Computed values

Formula	Space group	Case	Functional	Remark	WF [eV]
Ta2AuAl(110)	No. 123	6.0 Å thick	LDA	-	4.33
Y2Zr2N3(001)	No. 12	16.6 Å thick	HSE06	-	3.63
PtPd3(100)	No. 139	7.8 Å thick	GGA-PBEsol	-	5.36
Pd8ZnIn2	-	(110) film, about 12 Å thick (on the ordered crystal's own axes), with Hg for the outermost In	HSE06	-	4.57
TaRhAl2(110)	No. 123	12.4 Å thick	r²SCAN+SOC	-	4.49
HfNi2Si2	P4/nmm	(100) surface, 5.5 Å film	LDA	-	4.83
ZrSHBr	R3m	sheet, 4 layers	rVV10	doubtful	6.84
LaNi2SnP	-	(100) thin film, thickness ≈ 11 Å, indices referred to the ordered cell	r²SCAN	-	3.83
BaPdIn(001)	No. 12	22.8 Å thick	rev-vdW-DF2	-	2.45
YNi4GaAl2	R-3m	(10-10) surface, 4.6 Å film	HSE06	-	3.95
SrPdAl3(100)	No. 107	10.8 Å thick	optB88-vdW	-	3.92
Ti4PtZn(110)	No. 123	8.8 Å thick	HSE06	-	4.22
Sc2ZrAl6(10-10)	No. 191	19.9 Å thick	HSE06	-	4.33
La3RhAg2In3(10-10)	No. 189	13.0 Å thick	r²SCAN+SOC	-	2.68
Ca6Zn5Sn(100)	No. 71	7.7 Å thick	HSE06	-	3.21
Ni3In4(001)	No. 12	14.7 Å thick	HSE06	-	4.21